| crystal | symmetry | system | theory | remark | result |
|---|---|---|---|---|---|
| sapphire (aluminum oxide) | - | zirconium incorporated on the aluminum sublattice complexed with chlorine incorporated on the oxygen sublattice, charge 0, spin 1, about C1 symmetry, nucleus: O with 3 Al at 1.78 to 1.92 Å and 1 Zr at 2.11 Å, 2.11 Å from the atom with the most spin | DD-PBE0 on HSE06 geometries | the ground state is unsure | ¹⁷O A_iso -1.57 MHz; ¹⁷O dipolar hyperfine coupling T (A∥ = a_iso + 2T) 2.49 MHz; integrated spin magnetization in the atom's Voronoi volume 0.104 electrons |
| TiN | Fm-3m | Ca on Ti's site, rich limits set by the pure elements or spontaneous vacancies, ignoring other compounds | PBEsol on r2SCAN geometries | not checked against measurements | defect formation energy of dissolved Ca, Ti-rich chemical potentials, bulk Ca reference 1.31 eV; defect formation energy of dissolved Ca, N-rich chemical potentials, bulk Ca reference -1.22 eV |
| the reactant complex of the gas-phase ligand exchange Ir(EtCp)(CO)2 + AlH3 → IrH(CO)2 + AlH2(EtCp) | - | singlet | ωB97X-D3(BJ) | - | Ir-C bond length (bond that breaks during the reaction) 2.22 angstrom; Mayer bond order of the reaction's scissile Ir–C bond 1.83; Al-H bond length (bond that breaks during the reaction) 1.61 angstrom; Mayer bond order of the reaction's scissile Al–H bond 0.91; r_Ir–H (bond formed during the reaction) 3.34 angstrom; Ir-H Mayer bond order (bond formed by the reaction) 0.02 |
| In-Ga-Zn oxide (amorphous, 5:1:6 metal atomic ratio) | - | H atom (neighbours In at 1.82 Å (which has 4 O), Zn at 2.17 Å (4 O), In at 2.42 Å (5 O); nearest O at 2.40 and 2.55 Å) at an O vacancy with one H 2.4 Å away (charge -1; as H on metal; the missing O was bonded to 1 In and 2 Zn; the metals nearest to the vacant site are Zn at 1.5 Å, Zn at 1.6 Å, In at 2.4 Å, Zn at 2.8 Å and Zn at 2.9 Å) | HSE06 on r2SCAN geometries | such values missed their lab check, which had only other elements; a learned potential made the glass; it may ionize in a larger cell; metals trap two of the electrons, and in HSE06 such forms are almost never as stable as charge +1 | C_Q(²H) 0.040 MHz; quadrupole asymmetry parameter η 0.02 |
| bare Si(100) in the p(2×2) buckled-dimer reconstruction | - | C atom (in C2H6N; bonded to 3 H and N; one of 2 alike) of reacted Ta(NMe2)5 (split into C6H18N3Ta (on Si) and 2 × C2H6N (on Si)), adsorbate coverage of 0.85 per nm² | PBEsol ΔSCF on r2SCAN+rVV10 geometries | not checked against measurements; other products may be lower | carbon 1s core-level binding-energy shift relative to C bonded to 3 H and N in gaseous Ta[N(CH3)2]5 -0.33 eV |
| hydroxylated m-HfO₂(1̄11) (2.3 terminal OH nm⁻², 2.3 bridging OH nm⁻²) | - | reaction O-Hf(NMe2)3* + OH → O-Hf(NMe2)2(OH)* + NMe2 (ligand's substitution by a radical; following O-H* + Hf(NMe2)4 → O-Hf(NMe2)3* + HNMe2; the grafted Hf is bonded to two O of the surface), 1.31 nm² supercell | HSE06-D3(BJ)//r2SCAN+rVV10 | not checked against measurements | energy of the separated products relative to the separated reactants -1.74 eV |
| aqueous oxidation of the Si-Sb bond of Si(OH)3-SbH2 (a cluster model of antimony-doped silicon) by HO2⁻ | - | reactants plus 3 explicit H2O, etchant conc. 1 M, multistep oxidative route | ωB97M-V/SMD//B3LYP-D4 | this method missed its lab check | free energy of the pre-reaction complex with respect to the isolated reactants at 25 °C -15.3 kJ mol⁻¹; Gibbs free energy of the first transition state (Si-O bond formation) relative to the separated reactants at 25 °C 20.9 kJ mol⁻¹; ΔG(separated reactants → intermediate adduct) at 25 °C -0.8 kJ mol⁻¹; TS2 free energy at 25 °C referenced to infinitely separated reactants (Sb-O bond making, Si-Sb and O-O bond breaking, H transfer) 6.4 kJ mol⁻¹; free energy of the product complex with respect to the isolated reactants at 25 °C -440.8 kJ mol⁻¹ |
| Y₂O₃(111) (bixbyite, clean surface) | - | surface Y atom (bonded to 5 O, and to C of the adsorbate; 0.9 Å below the adsorbate-free surface's top heavy atom) beside reacted SiMe3Cl (split into C3H9Si (on O and Y) and Cl (on Y)), adsorbate coverage of 0.52 per nm² | HSE06 ΔSCF on r2SCAN+rVV10 geometries | its lab check passed, but had no case like this; other products may be lower; less sure for a transition metal in a compound | Y 3d5/2 chemical shift referenced to the substrate's own Y 3d5/2 line 0.43 eV |
| hydroxyl-covered hexagonal La₂O₃(0001) bearing 10.0 OH groups per square nanometer | - | N atom (in C4H13N2OZr; bonded to 2 C and Zr; accepting an H bond from O; one of 2 alike) of the adsorbed product of the step O-Zr(NMe2)3* + H2O → O-Zr(NMe2)2(OH)* + HNMe2 (earlier: Zr(NMe2)4 binds at O-H and loses NMe2 as HNMe2), adsorbate coverage of 0.83 per nm² | PBEsol ΔSCF on r2SCAN+rVV10 geometries | not checked against measurements; one of several forms of this termination; the surface is metastable, as it has a lower form; the product may have lower forms; a little less sure, as it converged slowly | ΔE_b(N 1s) vs. gas-phase Zr[N(CH3)2]4 (N bonded to 2 C and Zr) -1.98 eV |
| HCOOH* → HCOO* + H* on Mo(321) precovered with 10.8 F/nm² | - | supercell area of 1.11 nm² | rev-vdW-DF2 | this method missed its lab check on clean surfaces' barriers; any barrier to entering the layer is left out | energy of the activated complex relative to the reactant in the gas phase 0.06 eV |
| gas-phase dissociation SbH2(NEt2)⁺ → SbH2 + NEt2⁺ (rearranged) | - | - | ωB97M-V//ωB97X-D3(BJ) | not checked against measurements; the ion is at best metastable | energy of dissociation at 0 K -0.33 eV |
| AlN (aluminum nitride) | - | sulfur incorporated on the nitrogen sublattice complexed with calcium incorporated on the aluminum sublattice, charge 0, atom: Ca with 4 N at 2.17 to 2.52 Å and 1 S at 2.47 Å, part of the defect | r2SCAN ΔSCF | such values missed their lab check, which had only other elements | Ca 2p binding energy minus that of calcium substituting for aluminum in charge state -1 0.24 eV; initial-state Ca 2p binding-energy shift with respect to the Ca_Al defect with charge -1 0.33 eV; final-state screening term in ΔE_B(Ca 2p) relative to Ca_Al(q = -1) -0.09 eV |
| bare (111)-oriented platinum surface | - | C atom (in C3NiO3; bonded to O and Ni) of the adsorbed product of the step Ni(CO)4 → Ni(CO)3* + CO*, adsorbate coverage of 0.94 per nm² | PBEsol ΔSCF on r2SCAN+rVV10 geometries | not checked against measurements; the program warned about the relaxation's electronic state; the product may have lower forms | C 1s CLS with the bare substrate's work function added, vs. gaseous Ni(CO)₄ (C site bonded to O and Ni) -2.11 eV |
| Sn in place of one Al atom in the top plane of the Al-terminated NiAl(100) surface | - | - | rev-vdW-DF2 | - | z(Sn) − z(top atoms of clean surface) 0.70 angstrom; Sn displacement from the ideal lattice site 0.70 angstrom; Sn–Ni NN distance 2.87 angstrom; Sn–Al NN distance 2.99 angstrom; net Bader charge of Sn -0.01 e; Δr_max (host atoms) 0.04 angstrom |
| IrAl intermetallic | Pm3̄m, cubic | Mo substituting for Al at the (110) antiphase boundary, R = 1/2[11̄1], after in-plane sliding away from the ideal structure | PBEsol on r2SCAN geometries | not checked against measurements; the guest's magnetic state differs between sites | segregation energy at the site closest to the fault plane (negative = bound) -1.331 eV |
| the reactant complex of the gas-phase protolysis Si(OCH3)4 + HCOOH → Si(OCH3)3(OCHO) + CH3OH | - | singlet | PW6B95-D3(BJ)//ωB97X-D3(BJ) | not checked against measurements | relative enthalpy at 298 K (vs. separated reactants) -32.7 kJ mol⁻¹ |
| HfSiO4 | I41/amd | Mn on Hf's site, charge +2, spin 5/2, about Cs symmetry, nucleus: O with 1 Si at 1.72 Å and 1 Mn at 2.07 Å, 2.07 Å from the atom with the most spin | DD-PBE0 on HSE06 geometries | - | ¹⁷O A_iso -29.2 MHz; ¹⁷O dipolar hyperfine coupling T (A∥ = a_iso + 2T) 9.94 MHz; integrated spin magnetization in the atom's Voronoi volume 0.603 electrons |
| aqueous acid-hydrolysis intermediate for Ga-Sb bond cleavage in the GaSb cluster model Ga(OH)₂(H₂O)-SbH₂ with H₃O⁺ | - | 3 further explicit waters, etchant at 1 mol/L, hydrolysis; at this point: with the bond whole and no new group other than water on the metal | ωB97M-V/SMD//B3LYP-D4 | - | WBI of the Ga–Sb bond to the leaving group 0.33; IAO charge q(Sb) of the leaving atom 0.48 e |
| c-boron nitride | - | gallium hopping between interstitial positions, path: the lowest for long-range travel, charge +1 | PBEsol | a rival form or path lies close; not checked against measurements | ΔV_m (> 0 if the migration barrier rises under compression) 0.1 Å^3; lowest slope of migration energy vs. tensile biaxial strain in the (001) plane among hop orientations -76 meV/%; rate of change of the diffusion barrier with equibiaxial tensile strain in the (001) plane, highest value over orientations 114 meV/%; lower limit over orientations of the slope of hopping barrier versus tensile strain, uniaxial loading along [110] -291 meV/%; maximum strain derivative of the migration barrier over orientations, uniaxial stress along [110] (tensile strain positive) 238 meV/% |
| the aqueous oxidation of the Si-Ge bond of SiH2(GeH3)-GeH3 (a cluster model of SiGe) by HO2⁻ | - | 6 further explicit waters, etchant at 1 mol/L, multistep oxidation | ωB97M-V/C-PCM//B3LYP-D4 | this method missed its lab check; ωB97M-V's barriers for Ge and SiGe are far above those from measured etch rates | ΔG‡(25 °C, largest rise from reactants or any earlier minimum) 50.3 kJ mol⁻¹; log10 k (Eyring, per bond, k in s⁻¹, 25 °C, 1 M etchant) 4.0 |
| bilayer of GaSe-type Ga2SeTe (Te-Ga-Ga-Se from the bottom) on SnSe2 in AbC AccA stacking | - | registry given bottom first, anions in caps, strained to a shared lattice constant a | r2SCAN+rVV10 | not checked against measurements; rough, as the gap is nearly or fully closed | vertical distance between the nearest atomic planes of adjacent layers 3.313 angstrom; out-of-plane potential difference (top minus bottom, in vacuum) -154.5 mV; interlayer shear mode of rigid layers 14.9 cm-1; rigid-layer LBM frequency 24.7 cm-1; sheet density of electrons donated by the lower layer to the upper layer -5.87 ×10¹² cm⁻² |
| Ge (germanium) | Fd3̄m, cubic | substitutional Fe on the Ge site at the 90° Shockley partial dislocation, Burgers vector 1/6⟨112⟩, line along ⟨110⟩, glide plane (111), core structure: glide set, with the double-period reconstruction, one defect per 16.1 Å of line | HSE06 on r2SCAN geometries | not checked against measurements; an electronic state is unsure | equilibrium charge state q at the dislocation core for E_F = E_VBM + E_g/2 -1 e; ground-state charge of the defect in bulk material away from the dislocation, E_F at the middle of the band gap -1 e; Fermi level above the bulk VBM at which the defect in the bulk changes between charge states 0 and -1 0.05 eV; Fermi level above the bulk VBM at which the defect in the bulk changes between charge states -1 and -2 0.50 eV |
| low-density a-InGaZnO₄ (ρ = 4.75 g/cm³) | - | nearest metal to an H on metal at an O vacancy holding one H (charge -1; with two electrons trapped on metals) | LAK on r2SCAN geometries | such values missed their lab check; a learned potential made the glass; most sites may ionize in a larger cell; some sites include a lasting rearrangement of the glass; most sites are probably less stable than at charge +1 | absolute ⁷¹Ga C_Q (mean of 17 sites where that metal is Ga) 16.8 MHz; smallest absolute ⁷¹Ga NQCC (C_Q) across 17 sites where that atom is Ga 7.8 MHz; magnitude of the strongest ⁷¹Ga NMR quadrupolar coupling C_Q among 17 such Ga sites 30.2 MHz; 1σ scatter in the magnitude of C_Q(⁷¹Ga) over 17 sites occupied by Ga 7.0 MHz |
| Ga on Si's site near the interface of amorphous SiO2 on amorphous InGaZnO4 | - | 1.8 Å into the amorphous SiO2 from interface 2, at a site bonded to 4 O, Fermi level at the VBM of amorphous InGaZnO4, against α-Ga and Si | HSE06 | one site in one model; not converged with the cell's size; a hybrid's energy for a metal is a doubtful reference; not checked against measurements | defect formation energy E_f for q = +1 4.15 eV; defect formation energy E_f for q = 0 5.08 eV; defect formation energy E_f for q = -1 5.90 eV |